Computed values

a-GaZnO (Ga:Zn = 1:2), O atom (bonded to 1 Ga and 2 Zn at 1.81 to 1.98 Å) (the higher in coupling of 2 such), no defects, quench #4 by HSE06 on r²SCAN geometries (remark: such values missed their lab check; a learned potential made the glass) → ¹⁷O quadrupolar coupling constant C_Q 5.38 MHz
HfZrO4 in No. 7, Sr_Hf, polar orthorhombic phase, Hf and Zr in alternate (001) planes, charge -1, spin 1/2, about C1 symmetry, nucleus: O with 1 Hf at 2.08 Å, 1 O at 2.08 Å, 1 Zr at 2.10 Å and 1 Sr at 2.34 Å, with the most spin by hybrid DFT (HSE06) (remark: this charge is never the stable one) → oxygen-17 hyperfine interaction tensor eigenvalue closest to zero 41.4 MHz, ¹⁷O principal hyperfine coupling constant (middle by magnitude) 42.5 MHz, principal component of A(¹⁷O) with the largest absolute value -248 MHz, core-polarization contribution to the ¹⁷O isotropic hyperfine coupling constant 83.0 MHz
bare Mo(110), surface Mo atom (bonded to 10 Mo, and to S of the adsorbate; level with the adsorbate-free surface's top heavy atom; one of 4 alike) beside adsorbed atomic S, coverage 0.89 per nm² by RPBE ΔSCF on r²SCAN+rVV10 geometries → Mo 3d5/2 core-level binding energy relative to E_F (calibrated against one experimental peak) 227.79 eV, ΔBE(Mo 3d5/2) vs. the substrate peak -0.11 eV
GaN(10-10), with one F on each top Ga and one H on each top N, N atom (in C8H25HfN4; bonded to 2 C and Hf; one of 3 alike) of reacted Hf(NMe2)4 (turned into C8H25HfN4 (with H from the slab, on F)), coverage 1.01 × 10¹⁴ cm⁻² by PBEsol ΔSCF on r²SCAN+rVV10 geometries (remark: not checked against measurements; other products may be lower) → N 1s core-level shift with respect to N bound to 2 C and Hf in gas-phase Hf(NMe2)4 0.61 eV
w-AlN, B_Al-B_Al associate, charge +1, C1 symmetry, local vibrational mode: the 2nd highest of 2 by DFT (r2SCAN) → harmonic isotope shift for ¹¹B → ¹⁰B at both B atoms of the defect 28.6 cm^-1
bare tetragonal SrTiO3(001), TiO2-ended, ordered monolayer of the carboxylic acid C13H26O2 (R-COOH → RCOO* + H*, R = dodecyl, H* on a surface anion), areal density 4.95 nm⁻², 3-molecule supercell by rev-vdW-DF2 (remark: this kind of calculation missed its lab check; such changes were mostly too negative) → work function shift ΔΦ on coating (vacuum-level step, excluding band bending) -0.85 eV
amorphous Al2O3 with 7.2 OH/nm², band of the symmetric Si-C stretch of CH3 bonded to Si (mixed with the Al-O stretch of O bonded to Al and Si; one mode per cell) at the reacting site after the step O-H* + SiMe3(NMe2) → O-SiMe3* + HNMe2, 1.1 nm² supercell by r²SCAN+rVV10 (remark: not checked against measurements; one small patch, and a learned potential made the glass; the product may have lower forms) → infrared intensity per cell for polarization perpendicular to the surface 6.0 km/mol
a-GaZnO (Ga:Zn = 5:1), H atom (of a hydroxyl; nearest O at 0.973 and 2.08 Å; its O has Ga at 1.83 Å (which has 4 O), Ga at 2.06 Å (5 O)) at interstitial H (charge +1; as a hydroxyl; nearest metals Ga at 2.4 Å, Zn at 2.6 Å, Ga at 2.6 Å, Zn at 3.1 Å and Ga at 3.1 Å) by LAK on r²SCAN geometries (remark: such values missed their lab check, which had only other elements; a learned potential made the glass; includes a lasting rearrangement of the glass) → ²H C_Q 0.271 MHz, η_Q 0.10
bare m-WO3(001) surface, etch step *W + *OH + HF(g) → *W-F + H2O(g) (HF turning OH into H2O; once the site has reacted with 1 HF), surface unit cell of 1.08 nm² by r²SCAN+rVV10 (remark: not checked against measurements; a better way to the gas may need less) → product desorption energy 2.24 eV
chlorinated monoclinic HfO2(-111), with 9.2 Cl per nm², ligand transfer Cl* + CF3COOH → CF3COO* + HCl, which hands CF3COO to a top Hf atom (originally bonded to 4 O and 3 Cl), 1.31 nm² cell by transition-state theory on r²SCAN+rVV10 (remark: this method missed its lab check on barriers; a lower path may exist; includes the strain of a crowded layer) → log10 of the reaction rate per free site (s⁻¹) from the gas at 1 Torr and 150 °C -9.7, log10 of the reaction rate per free site (s⁻¹) from the gas at 1 Torr and 250 °C -7.8, log10 of the reaction rate per free site (s⁻¹) from the gas at 1 Torr and 350 °C -6.6, log10 k (k in s⁻¹) at 150 °C, starting from the adsorbed state -3.6, log10 k (k in s⁻¹) at 250 °C, starting from the adsorbed state -0.7, log10 k (k in s⁻¹) at 350 °C, starting from the adsorbed state 1.3
the aqueous cleavage of the Sn-O bond of Sn(OH)2F-OSn(OH)3 (a cluster model of SnO2) by HF2⁻, 3 further explicit waters, etchant at 1 mol/L, a path on which the metal first binds the new group by PBE0-D3(BJ)/SMD//B3LYP-D4 (remark: this method missed its lab check; includes the metal's uptake of water; the metal may hold too few waters; forms with a further bridge, which can be much lower, were left out) → relative free energy of the product complex (PC) at 25 °C, with the sum of the isolated reactants set to zero -130.7 kJ/mol
abstraction reaction Ga(C2H5)3 + CH3 → Ga(C2H4)(C2H5)2 + CH4 in the gas phase by r²SCAN-D4//ωB97X-D3(BJ) → heat of reaction ΔH at 298 K -65.9 kJ/mol
Si(OSiH3)2(SiH3)-H + H2O (aq, H3PO4-assisted), Si-H bond cleavage (native oxide of Si cluster), 3 extra explicit H2O, [etchant] = 1 M, associative pathway by r²SCAN-D4/SMD//B3LYP-D4 (remark: this method missed its lab check) → complexation free energy at 25 °C (reactant complex minus separated reactants) 25.5 kJ/mol, ΔG(separated reactants → TS1) for Si-O formation with 2 H transfers at 25 °C 77.0 kJ/mol, free energy of the adduct intermediate relative to the isolated reactants at 25 °C 58.6 kJ/mol, relative Gibbs energy of TS2 (Si-H cleavage and H transfer, 25 °C, separated reactants = 0) 79.2 kJ/mol, relative free energy of the product complex (PC) at 25 °C, with the sum of the isolated reactants set to zero -58.8 kJ/mol
amorphous Hf2Si2O5N2, reaction Si-N + H2 → Si-H + H-N of one molecule with one Si-N bond, lowest found in a search over such bonds by r²SCAN on r²SCAN+rVV10 geometries (remark: barely checked against measurements; a learned potential made the glass; probably about 0.2 eV too low, to judge by coupled cluster on molecules; the search is unsure in glasses with a metal; the attacked bond doesn't fully break; a higher saddle may lie on the way) → saddle-point energy (isolated molecule + pristine glass taken as zero) 1.48 eV
cubic ZnS, Pd_i by DFT (r2SCAN) → Q_Bader(Pd), q = +2 0.30 e, Q_Bader(Pd), q = +1 0.21 e, Q_Bader(Pd), q = 0 -0.11 e
hexafluorobutadiene adsorbed on Si(100)-(2×1), with one F on each dimer atom, molecular adsorbate, areal density 0.85 nm⁻² by RPBE-D3//r²SCAN+rVV10 (remark: not checked against measurements; at best metastable, as a reacted form is lower in r2SCAN+rVV10) → E_ad (negative values indicate attraction to the surface) -0.08 eV